Simulation summary

According to r²SCAN+U, MnBaB₂O₅ (P2₁/c) has a highest phonon frequency of 1460 cm-1, a highest longitudinal phonon frequency at gamma of 1460 cm-1, a mean phonon frequency of 501 cm-1, a Debye temperature of the mean phonon frequency of 961 K, a widest phonon gap of 155 cm-1 and a zero point energy of 93.2 meV/atom.
At the DFT (r2SCAN) level, Pd2MnSn (Fm-3m) shows a highest phonon frequency of 194 cm-1, a mean phonon frequency of 122 cm-1, a Debye temperature of the mean phonon frequency of 234 K, a widest phonon gap of 7 cm-1, a zero point energy of 22.7 meV/atom and an isochoric specific heat at 298 K of 0.250 J/(g K).
At the DFT (r2SCAN) level, CuAuF6 (P21/c) shows a highest phonon frequency of 587 cm-1, a highest longitudinal phonon frequency at gamma of 587 cm-1, a mean phonon frequency of 258 cm-1, a Debye temperature of the mean phonon frequency of 495 K, a widest phonon gap of 0 cm-1 and a zero point energy of 48.0 meV/atom.
At the r²SCAN+rVV10 level, Al₂MgSe₄ (R3̄m) shows a highest phonon frequency of 481 cm-1, a mean phonon frequency of 203 cm-1, a Debye temperature of the mean phonon frequency of 390 K, a widest phonon gap of 47 cm-1, a zero point energy of 37.8 meV/atom and an isochoric specific heat at 298 K of 0.402 J/(g K).
At the r²SCAN+rVV10 level, MoCs₂Se₄ (Pnma) shows a highest phonon frequency of 367 cm-1, a highest longitudinal phonon frequency at gamma of 367 cm-1, a mean phonon frequency of 122 cm-1, a Debye temperature of the mean phonon frequency of 233 K, a widest phonon gap of 147 cm-1 and a zero point energy of 22.6 meV/atom.
At the DFT (r2SCAN) level, layered perovskite MgK₂F₄ shows a highest phonon frequency of 552 cm-1, a highest longitudinal phonon frequency at gamma of 552 cm-1, a mean phonon frequency of 238 cm-1, a Debye temperature of the mean phonon frequency of 457 K, a widest phonon gap of 0 cm-1 and a zero point energy of 44.3 meV/atom.
At the DFT (r2SCAN) level, ScGaB₂O₆ (R3̄) shows a highest phonon frequency of 1399 cm-1, a highest longitudinal phonon frequency at gamma of 1399 cm-1, a mean phonon frequency of 548 cm-1, a Debye temperature of the mean phonon frequency of 1052 K, a widest phonon gap of 281 cm-1 and a zero point energy of 102.0 meV/atom.
At the r²SCAN+rVV10 level, BiTe (P3̄m1) (remark: may be too low, without LO-TO splitting) shows a highest phonon frequency of 143 cm-1.
At the DFT (r2SCAN) level, IrCa₂O₄ (Cmmm) (remark: has imaginary modes; may be too low, without LO-TO splitting) shows a highest phonon frequency of 575 cm-1.
At the DFT (r2SCAN) level, ZrLi₂TeO₆ (R3) shows a highest phonon frequency of 835 cm-1, a highest longitudinal phonon frequency at gamma of 831 cm-1, a mean phonon frequency of 389 cm-1, a Debye temperature of the mean phonon frequency of 745 K, a widest phonon gap of 110 cm-1 and a zero point energy of 72.3 meV/atom.
According to DFT (r2SCAN), ZnScInS4 (Imma) has a highest phonon frequency of 389 cm-1, a highest longitudinal phonon frequency at gamma of 386 cm-1, a mean phonon frequency of 205 cm-1, a Debye temperature of the mean phonon frequency of 394 K, a widest phonon gap of 0 cm-1 and a zero point energy of 38.2 meV/atom.
According to r²SCAN+U, Mo₂FeKO₈ (C2/c) has a highest phonon frequency of 985 cm-1, a mean phonon frequency of 363 cm-1, a Debye temperature of the mean phonon frequency of 697 K, a widest phonon gap of 332 cm-1, a zero point energy of 67.5 meV/atom and an isochoric specific heat at 298 K of 0.547 J/(g K).
At the DFT (r2SCAN) level, CuGeF6 (P-1) shows a highest phonon frequency of 721 cm-1, a highest longitudinal phonon frequency at gamma of 721 cm-1, a mean phonon frequency of 316 cm-1, a Debye temperature of the mean phonon frequency of 605 K, a widest phonon gap of 0 cm-1 and a zero point energy of 58.7 meV/atom.
According to DFT (r2SCAN), LiNb3O8 (P21/c) has a highest phonon frequency of 912 cm-1, a highest longitudinal phonon frequency at gamma of 910 cm-1, a mean phonon frequency of 378 cm-1, a Debye temperature of the mean phonon frequency of 725 K, a widest phonon gap of 82 cm-1 and a zero point energy of 70.3 meV/atom.
According to DFT (r2SCAN), RhCaBa₃O₆ (R3̄c) (remark: may be too low, without LO-TO splitting) has a highest phonon frequency of 558 cm-1.
At the DFT (r2SCAN) level, Ni (Fm-3m) shows a highest phonon frequency of 304 cm-1, a mean phonon frequency of 212 cm-1, a Debye temperature of the mean phonon frequency of 406 K, a widest phonon gap of 0 cm-1, a zero point energy of 39.4 meV/atom and an isochoric specific heat at 298 K of 0.388 J/(g K). In experiments on it, the Debye temperature is 375 K (coarse-grained).
According to DFT (r2SCAN), novgorodovaite (Ca₂(C₂O₄)Cl₂·2H₂O) has a highest phonon frequency of 3517 cm-1, a highest longitudinal phonon frequency at gamma of 3517 cm-1, a mean phonon frequency of 763 cm-1, a Debye temperature of the mean phonon frequency of 1463 K, a widest phonon gap of 1748 cm-1 and a zero point energy of 141.9 meV/atom.
At the r²SCAN+rVV10 level, Nb₃Tl₂Br₉ (C2/m) shows a highest phonon frequency of 291 cm-1, a mean phonon frequency of 128 cm-1, a Debye temperature of the mean phonon frequency of 245 K, a widest phonon gap of 25 cm-1, a zero point energy of 23.8 meV/atom and an isochoric specific heat at 298 K of 0.238 J/(g K).
At the r²SCAN+rVV10 level, CaBa₂P₂ (P2₁/c) shows a highest phonon frequency of 326 cm-1, a highest longitudinal phonon frequency at gamma of 326 cm-1, a mean phonon frequency of 147 cm-1, a Debye temperature of the mean phonon frequency of 281 K, a widest phonon gap of 0 cm-1 and a zero point energy of 27.3 meV/atom.
At the DFT (r2SCAN) level, Mg₄CuO₅ (C2/m) shows a highest phonon frequency of 684 cm-1, a mean phonon frequency of 375 cm-1, a Debye temperature of the mean phonon frequency of 719 K, a widest phonon gap of 0 cm-1, a zero point energy of 69.7 meV/atom and an isochoric specific heat at 298 K of 0.784 J/(g K).
According to DFT (r2SCAN), YAgC₂O₆ (C2/c) has a highest phonon frequency of 1634 cm-1, a highest longitudinal phonon frequency at gamma of 1629 cm-1, a mean phonon frequency of 528 cm-1, a Debye temperature of the mean phonon frequency of 1014 K, a widest phonon gap of 293 cm-1 and a zero point energy of 98.3 meV/atom.
According to DFT (r2SCAN), RuNd₃O₇ (Amm2) has a highest phonon frequency of 735 cm-1, a mean phonon frequency of 316 cm-1, a Debye temperature of the mean phonon frequency of 606 K, a widest phonon gap of 0 cm-1, a zero point energy of 58.8 meV/atom and an isochoric specific heat at 298 K of 0.341 J/(g K).
At the DFT (r2SCAN) level, MgSr₃Ge₂O₈ (C2/c) shows a highest phonon frequency of 858 cm-1, a highest longitudinal phonon frequency at gamma of 858 cm-1, a mean phonon frequency of 331 cm-1, a Debye temperature of the mean phonon frequency of 635 K, a widest phonon gap of 211 cm-1 and a zero point energy of 61.6 meV/atom.
According to r²SCAN+rVV10, LaSr₃P₃ (P2₁3) has a highest phonon frequency of 297 cm-1, a highest longitudinal phonon frequency at gamma of 297 cm-1, a mean phonon frequency of 153 cm-1, a Debye temperature of the mean phonon frequency of 294 K, a widest phonon gap of 32 cm-1 and a zero point energy of 28.5 meV/atom.
According to r²SCAN+rVV10, Cr₂MnSe₆ (C2/m) has a highest phonon frequency of 282 cm-1, a mean phonon frequency of 162 cm-1, a Debye temperature of the mean phonon frequency of 311 K, a widest phonon gap of 19 cm-1, a zero point energy of 30.1 meV/atom and an isochoric specific heat at 298 K of 0.335 J/(g K).
At the r²SCAN+rVV10 level, VSnS₃ (Pnma) shows a highest phonon frequency of 373 cm-1, a mean phonon frequency of 196 cm-1, a Debye temperature of the mean phonon frequency of 375 K, a widest phonon gap of 56 cm-1, a zero point energy of 36.4 meV/atom and an isochoric specific heat at 298 K of 0.430 J/(g K).
At the r²SCAN+rVV10 level, PuF₅ (I4/m) shows a highest phonon frequency of 622 cm-1, a highest longitudinal phonon frequency at gamma of 621 cm-1, a mean phonon frequency of 251 cm-1, a Debye temperature of the mean phonon frequency of 482 K, a widest phonon gap of 170 cm-1 and a zero point energy of 46.7 meV/atom.
At the r²SCAN+rVV10 level, CdHg₂SeS₂ (Cmc2₁) (remark: may be too low, without LO-TO splitting) shows a highest phonon frequency of 285 cm-1.
According to r²SCAN+rVV10, BiSrKCl₆ (P3̄1c) has a highest phonon frequency of 253 cm-1, a highest longitudinal phonon frequency at gamma of 250 cm-1, a mean phonon frequency of 126 cm-1, a Debye temperature of the mean phonon frequency of 241 K, a widest phonon gap of 9 cm-1 and a zero point energy of 23.4 meV/atom.
According to r²SCAN+rVV10, GdTlTe₂ (R3̄m) has a highest phonon frequency of 158 cm-1, a highest longitudinal phonon frequency at gamma of 154 cm-1, a mean phonon frequency of 81 cm-1, a Debye temperature of the mean phonon frequency of 155 K, a widest phonon gap of 0 cm-1 and a zero point energy of 15.0 meV/atom.
According to DFT (r2SCAN), InLaF₆ (Fm3̄m) (remark: has imaginary modes) has a highest phonon frequency of 590 cm-1.
At the r²SCAN+rVV10 level, stibioclaudetite (SbAsO₃) shows a highest phonon frequency of 812 cm-1, a highest longitudinal phonon frequency at gamma of 812 cm-1, a mean phonon frequency of 334 cm-1, a Debye temperature of the mean phonon frequency of 641 K, a widest phonon gap of 59 cm-1 and a zero point energy of 62.2 meV/atom.